DFT results

Within r2SCAN+rVV10//rev-vdW-DF2, the reaction HiPr-amd* → iPr-amd* + H* on Si-terminated NiSi2(111) (HiPr-amd: N,N'-diisopropylacetamidine, iPr-amd: N,N'-diisopropylacetamidinate) (remark: not checked against measurements) is found to have a ΔE of reaction with adsorbates at infinite separation of -0.28 eV.